Computed values

wurtzite CoO(0001) with 5.7 bridging OH per nm² (a model of cobalt's native oxide), full inhibitor layer of butylphosphonic acid (bound by BuPO3H2 → PC4H10O3* + H*), 1.40 nm² cell, 2.8 molecules per nm² by r2SCAN+rVV10 (remark: some protons have moved) → mean d(O-Co) of the bonds to the surface 2.04 Å, mean Bader (QTAIM) charge of a molecule's largest adsorbed fragment -1.29 e, change in the cell's dipole moment from the uninhibited surface (positive if its positive end points outward) 0.32 e Å